r2SCAN+rVV10 on rev-vdW-DF2 geometries gives an ordered monolayer of C6H6O (R-OH → RO* + ½ H2, R = phenyl) on bare W(110) (4.72 molecules per nm², 2 per cell) (remark: not checked against measurements; a ring has leant over, and binds through its carbons) a per-molecule reaction energy ΔE_r (from the uncoated surface and gaseous reactant, ΔE_r < 0 favorable) of -2.29 eV. r2SCAN+rVV10 on rev-vdW-DF2 geometries predicts that an ordered monolayer of the aminosilane C14H16F17NSi (O-H* + R-SiMe2(NMe2) → O-SiMe2R* + HNMe2, R = 1H,1H,2H,2H-perfluorodecyl) on Si(111), with one OH on each top Si atom (surface density 3.13 molecules per nm², 2 in each cell) (remark: not checked against measurements) has a per-molecule reaction energy ΔE_r (from the uncoated surface and gaseous reactant, ΔE_r < 0 favorable) of -1.18 eV. optB88-vdW on rev-vdW-DF2 geometries gives an ordered monolayer of the silanetriol C18H40O3Si (O-H* + R-Si(OH)3 → O-Si(OH)2R* + H2O, R = octadecyl) on hydroxylated monoclinic ZrO2 (-111) with a bridging OH coverage of 4.5 per nm² (surface density 4.51 molecules per nm², 2 in each cell) (remark: not checked against measurements; the silanes aren't cross-linked; includes a rearrangement of the surface) a per-molecule reaction energy ΔE_r (from the uncoated surface and gaseous reactant, ΔE_r < 0 favorable) of -3.12 eV. rev-vdW-DF2 predicts that an ordered monolayer of the amine C8H19N (R-NH2 → RNH2*, R = octyl) on clean Ta(110) (surface density 5.21 molecules per nm², 2 in each cell) (remark: not checked against measurements) has a per-molecule reaction energy ΔE_r (from the uncoated surface and gaseous reactant, ΔE_r < 0 favorable) of -1.49 eV, an areal reaction energy ΔE/A (uncoated surface and gas as reference, ΔE < 0 favorable) of -7.8 eV/nm² and a work function of the unfunctionalized surface of 5.00 eV. r2SCAN+rVV10 on rev-vdW-DF2 geometries predicts that an ordered monolayer of the phosphonic acid C10H6F17O3P (R-PO(OH)2 → RPO3H* + ½ H2, R = 1H,1H,2H,2H-perfluorodecyl) on clean Pd(111) (surface density 3.81 molecules per nm², 1 in each cell) (remark: not checked against measurements; r2SCAN+rVV10's magnetism here may be an artefact) has a per-molecule reaction energy ΔE_r (from the uncoated surface and gaseous reactant, ΔE_r < 0 favorable) of -2.05 eV and a work function of the unfunctionalized surface of 5.33 eV. optB88-vdW on rev-vdW-DF2 geometries gives an ordered monolayer of the sulfonic acid C4H10O3S (R-SO3H → RSO3* + ½ H2, R = butyl) on adsorbate-free TiN(100) (surface density 3.74 molecules per nm², 1 in each cell) (remark: not checked against measurements) a per-molecule reaction energy ΔE_r (from the uncoated surface and gaseous reactant, ΔE_r < 0 favorable) of -3.17 eV. rev-vdW-DF2 gives an ordered monolayer of the phosphonic acid C12H24F3O3P (R-PO(OH)2 → RPO3H* + H*, R = 12,12,12-trifluorododecyl, H* on a surface anion) on adsorbate-free rutile-type TiO2(110) (surface density 3.49 molecules per nm², 2 in each cell) (remark: not checked against measurements; sensitive to the slab's thickness; protons moved, so the layer isn't quite the equation's product) a per-molecule reaction energy ΔE_r (from the uncoated surface and gaseous reactant, ΔE_r < 0 favorable) of -3.30 eV and an areal reaction energy ΔE/A (uncoated surface and gas as reference, ΔE < 0 favorable) of -11.5 eV/nm². BEEF-vdW on rev-vdW-DF2 geometries gives an ordered monolayer of the carboxylic acid C3H6O2 (R-COOH → RCOO* + H*, R = ethyl, H* on a surface anion) on bare ZnO(10-10) in the wurtzite structure (surface density 4.47 molecules per nm², 3 in each cell) (remark: not checked against measurements) a per-molecule reaction energy ΔE_r (from the uncoated surface and gaseous reactant, ΔE_r < 0 favorable) of -1.88 eV. BEEF-vdW on rev-vdW-DF2 geometries predicts that an ordered monolayer of the thiol C6H5F9S (R-SH → RS* + H*, R = 1H,1H,2H,2H-perfluorohexyl, H* on a surface anion) on adsorbate-free rutile-type SnO2(110) (surface density 1.86 molecules per nm², 2 in each cell) (remark: not checked against measurements; sensitive to the slab's thickness) has a per-molecule reaction energy ΔE_r (from the uncoated surface and gaseous reactant, ΔE_r < 0 favorable) of -1.99 eV. rev-vdW-DF2 predicts that an ordered monolayer of the silanetriol C12H28O3Si (O-H* + R-Si(OH)3 → O-Si(OH)2R* + H2O, R = dodecyl) on hydroxylated α-Al2O3(1-102) with 4.1 μ1-OH and 4.1 bridging OH per nm² (surface density 4.11 molecules per nm², 1 in each cell) (remark: not checked against measurements; the silanes aren't cross-linked; protons moved, so the layer isn't quite the equation's product) has a per-molecule reaction energy ΔE_r (from the uncoated surface and gaseous reactant, ΔE_r < 0 favorable) of -2.66 eV and an areal reaction energy ΔE/A (uncoated surface and gas as reference, ΔE < 0 favorable) of -10.9 eV/nm². BEEF-vdW on rev-vdW-DF2 geometries predicts that an ordered monolayer of the phosphonic acid C18H39O3P (R-PO(OH)2 → RPO3H* + H*, R = octadecyl, H* on a surface anion) on adsorbate-free GaN(10-10) (surface density 2.43 molecules per nm², 2 in each cell) (remark: not checked against measurements; protons moved, so the layer isn't quite the equation's product) has a per-molecule reaction energy ΔE_r (from the uncoated surface and gaseous reactant, ΔE_r < 0 favorable) of -5.99 eV. optB88-vdW on rev-vdW-DF2 geometries gives an ordered monolayer of the thiol C11H22S (R-SH → RS* + ½ H2, R = undec-10-enyl) on adsorbate-free RuAl(110) (surface density 5.32 molecules per nm², 2 in each cell) (remark: not checked against measurements; r2SCAN+rVV10's magnetism here may be an artefact) a per-molecule reaction energy ΔE_r (from the uncoated surface and gaseous reactant, ΔE_r < 0 favorable) of -3.10 eV. r2SCAN+rVV10 on rev-vdW-DF2 geometries predicts that an ordered monolayer of the sulfonic acid C4H10O3S (R-SO3H → RSO3* + ½ H2, R = butyl) on clean Ir(111) (surface density 3.93 molecules per nm², 1 in each cell) (remark: not checked against measurements; a thicker slab probably binds a little more strongly) has a per-molecule reaction energy ΔE_r (from the uncoated surface and gaseous reactant, ΔE_r < 0 favorable) of -1.40 eV. optB88-vdW on rev-vdW-DF2 geometries gives an ordered monolayer of the thiol C6H6S (R-SH → RS* + ½ H2, R = phenyl) on clean Re(0001) (surface density 4.36 molecules per nm², 2 in each cell) (remark: not checked against measurements) a per-molecule reaction energy ΔE_r (from the uncoated surface and gaseous reactant, ΔE_r < 0 favorable) of -2.23 eV. rev-vdW-DF2 predicts that an ordered monolayer of the aminosilane C14H16F17NSi (O-H* + R-SiMe2(NMe2) → O-SiMe2R* + HNMe2, R = 1H,1H,2H,2H-perfluorodecyl) on hydroxylated monoclinic HfO2(-111) with 2.3 terminal and 2.3 bridging OH per nm² (surface density 2.29 molecules per nm², 1 in each cell) (remark: not checked against measurements) has a per-molecule reaction energy ΔE_r (from the uncoated surface and gaseous reactant, ΔE_r < 0 favorable) of -1.56 eV and an areal reaction energy ΔE/A (uncoated surface and gas as reference, ΔE < 0 favorable) of -3.6 eV/nm². BEEF-vdW on rev-vdW-DF2 geometries predicts that an ordered monolayer of the phosphonic acid C10H6F17O3P (R-PO(OH)2 → RPO3H* + ½ H2, R = 1H,1H,2H,2H-perfluorodecyl) on bare (0001) surface of θ-TaN ending in an Ta layer (surface density 2.69 molecules per nm², 1 in each cell) (remark: not checked against measurements; the uncoated surface has a lower, rebuilt form; a packing that reacted further is lower, so the layer may not last) has a per-molecule reaction energy ΔE_r (from the uncoated surface and gaseous reactant, ΔE_r < 0 favorable) of -3.27 eV. rev-vdW-DF2 predicts that an ordered monolayer of the carboxylic acid C7H5F9O2 (R-COOH → RCOO* + ½ H2, R = 1H,1H,2H,2H-perfluorohexyl) on bare Ag(111) (2.78 molecules per nm², 1 per cell) (remark: not checked against measurements) has a per-molecule reaction energy ΔE_r (from the uncoated surface and gaseous reactant, ΔE_r < 0 favorable) of -0.61 eV, an areal reaction energy ΔE/A (uncoated surface and gas as reference, ΔE < 0 favorable) of -1.7 eV/nm² and a work function of the unfunctionalized surface of 4.77 eV. optB88-vdW on rev-vdW-DF2 geometries gives an ordered monolayer of the carboxylic acid C19H38O2 (R-COOH → RCOO* + ½ H2, R = octadecyl) on adsorbate-free ZrN(100) (surface density 3.18 molecules per nm², 1 in each cell) (remark: not checked against measurements) a per-molecule reaction energy ΔE_r (from the uncoated surface and gaseous reactant, ΔE_r < 0 favorable) of -5.06 eV. BEEF-vdW on rev-vdW-DF2 geometries gives an ordered monolayer of the phosphonic acid C12H27O3P (R-PO(OH)2 → RPO3H* + ½ H2, R = dodecyl) on clean Al(111) (surface density 3.63 molecules per nm², 1 in each cell) (remark: not checked against measurements; a thicker slab binds a little more weakly) a per-molecule reaction energy ΔE_r (from the uncoated surface and gaseous reactant, ΔE_r < 0 favorable) of -2.98 eV. optB88-vdW on rev-vdW-DF2 geometries gives an ordered monolayer of the carboxylic acid C11H5F17O2 (R-COOH → RCOO* + ½ H2, R = 1H,1H,2H,2H-perfluorodecyl) on clean Au(111) (surface density 3.43 molecules per nm², 1 in each cell) (remark: not checked against measurements; without the herringbone reconstruction) a per-molecule reaction energy ΔE_r (from the uncoated surface and gaseous reactant, ΔE_r < 0 favorable) of -0.96 eV. rev-vdW-DF2 predicts that an ordered monolayer of the alcohol C4H10O (R-OH → RO* + ½ H2, R = butyl) on clean Cu(100) (surface density 3.94 molecules per nm², 1 in each cell) (remark: not checked against measurements) has a per-molecule reaction energy ΔE_r (from the uncoated surface and gaseous reactant, ΔE_r < 0 favorable) of -0.66 eV, an areal reaction energy ΔE/A (uncoated surface and gas as reference, ΔE < 0 favorable) of -2.6 eV/nm² and a work function of the unfunctionalized surface of 4.81 eV. r2SCAN+rVV10 on rev-vdW-DF2 geometries gives an ordered monolayer of the thiol C11H24OS (R-SH → RS* + ½ H2, R = 11-hydroxyundecyl) on adsorbate-free NiAl(110) (surface density 3.46 molecules per nm², 2 in each cell) (remark: not checked against measurements) a per-molecule reaction energy ΔE_r (from the uncoated surface and gaseous reactant, ΔE_r < 0 favorable) of -2.15 eV and a work function of the unfunctionalized surface of 4.86 eV. BEEF-vdW on rev-vdW-DF2 geometries predicts that an ordered monolayer of the alcohol C12H26O (R-OH → RO* + H*, R = dodecyl, H* on a surface anion) on bare β-Ga2O3(010) (4.37 molecules per nm², 3 per cell) (remark: not checked against measurements; the uncoated surface has a lower, rebuilt form) has a per-molecule reaction energy ΔE_r (from the uncoated surface and gaseous reactant, ΔE_r < 0 favorable) of -2.17 eV. optB88-vdW on rev-vdW-DF2 geometries predicts that an ordered monolayer of the amine C8H19N (R-NH2 → RNH2*, R = octyl) on clean Pt(111) (surface density 3.75 molecules per nm², 1 in each cell) (remark: not checked against measurements) has a per-molecule reaction energy ΔE_r (from the uncoated surface and gaseous reactant, ΔE_r < 0 favorable) of -1.96 eV.